crystal & symmetry & case & method & remark & result \\
\hline
ordered Ni$_2$Ge$_{0.5}$Si$_{0.5}$ & #123 & - & GGA-PBEsol & - & DOS near E$_F$ (about ±0.4 eV) 0.430 states/eV per atom \\
intermetallic Mg$_5$Y & #65 & - & HSE & - & DOS near E$_F$ (about ±0.4 eV) 0.469 states/eV per atom \\
intermetallic Sr$_2$AlInBi$_4$ & #51 & 2 + 2 superlattice & GGA-PBEsol & doubtful: the k-mesh, or the interpolation on it, may be too coarse & DOS near E$_F$ (about ±0.4 eV) 0.462 states/eV per atom \\
intermetallic Zr$_8$Rh$_2$FeNi & #90 & 2 + 2 superlattice & MGGAC & - & DOS near E$_F$ (about ±0.4 eV) 1.097 states/eV per atom \\
TiWCoCu & Pm & - & GGA-PBEsol & - & DOS near E$_F$ (about ±0.4 eV) 0.814 states/eV per atom; near-E$_F$ spin polarization -2.06 % \\
LaYScGaC & #47 & 1 + 1 superlattice & r²SCAN & - & DOS near E$_F$ (about ±0.4 eV) 0.464 states/eV per atom \\
hafnium silver mercury nitride (Hf$_4$AgHgN$_2$) & #187 & 1 + 1 superlattice & LDA+SOC & - & DOS near E$_F$ (about ±0.4 eV) 0.470 states/eV per atom \\
lithium gold antimonide (Li$_2$AuSb) & #216 & - & WC & - & DOS near E$_F$ (about ±0.4 eV) 0.100 states/eV per atom \\